Computed values

h-BN (P63/mmc), C on B's site next to C on B's site, at the measured lattice, charge +1, spin 1/2, about C2v symmetry, nucleus: B with 3 N at 1.42 to 1.52 Å, 2.49 Å from the atom with the most spin; r2SCAN on HSE06 geometries; quadrupole coupling eQVzz/h of ¹¹B 3.49 MHz; net spin on the atom (in its Voronoi cell) 0.004 electrons